First-principles data

With HSE06, we obtain for InIr2Ti(110) (space group P4/mmm, No. 123) (8.4 Å slab) (remark: doubtful: it includes the strain energy of another functional's geometry) a surface formation energy of 2.1 J/m². With PET-OMat-S (machine-learned potential), we obtain for Zn6Ag5Au(010) (space group Cmmm, No. 65) (13.1 Å slab) a surface formation energy of 0.7 J/m². With OFR2, we obtain for Rh7Nb3(100) (space group C2/m, No. 12) (20.6 Å slab) (remark: doubtful: it includes the strain energy of another functional's geometry) a surface formation energy of 2.5 J/m². With SevenNet-l3i5 (machine-learned potential), we obtain for CdMgRb2F6(110) (space group Fm-3m, No. 225) (11.9 Å slab) a surface formation energy of 0.7 J/m². With MEAM (force field), we obtain for CuCo(100) (space group P4/nmm, No. 129) (3.6 Å slab) a surface formation energy of 1.6 J/m². With PET-OMAD-S (machine-learned potential), we obtain for La4As2TeS(110) (space group Imma, No. 74) (6.1 Å slab) a surface formation energy of 0.5 J/m². Calculations on AlIrO4(100) (space group Cmmm, No. 65) (12.4 Å slab) with MACE-MPA-0 (machine-learned potential) yield a surface formation energy of 1.6 J/m². Calculations on the (100) surface plane of ZnTe (zinc telluride) (space group Pmmn, No. 59) (8.6 Å slab) with MACE-MPA-0+D3(BJ) (machine-learned potential) yield a surface formation energy of 0.4 J/m². As measured, ZnTe (F-43m) has a surface energy of 0.56 J/m² ((110) face, fracture energy, fracture experiments). With PBEsol, we obtain for CuAu3(100) (space group I4/mmm, No. 139) (9.9 Å slab) a surface formation energy of 1.3 J/m². With rev-vdW-DF2, we obtain for the (100) surface of HfTaGe (space group P4/nmm) (9.5 Å film) (remark: doubtful: it includes the strain energy of another functional's geometry) a surface formation energy of 2.5 J/m². With MACE-MPA-0 (machine-learned potential), we obtain for Ga2InN2As(010) (space group Imm2, No. 44) (5.4 Å slab) a surface formation energy of 0.7 J/m². Calculations on the (11-20) surface of CsTiO6I (space group P312) (7.8 Å film) with PBEsol yield a surface formation energy of 0.6 J/m². With r²SCAN+D3(BJ)-ATM, we obtain for the (10-10) surface of Ru3CuAl2 (space group P-3m1) (10.9 Å film) (remark: doubtful: it includes the strain energy of another functional's geometry) a surface formation energy of 2.7 J/m². With PET-OMat-S (machine-learned potential), we obtain for ZnNi4O5(001) (space group Immm, No. 71) (21.9 Å slab) (remark: not the ground state) a surface formation energy of 2.0 J/m². Calculations on the (100) surface plane of Ti2C (dititanium carbide) (space group Pnma, No. 62) (19.8 Å slab) with r2SCAN yield a surface formation energy of 2.8 J/m². With SevenNet-0 (machine-learned potential), we obtain for PdRuO4(010) (space group Cmmm, No. 65) (9.5 Å slab) a surface formation energy of 0.6 J/m².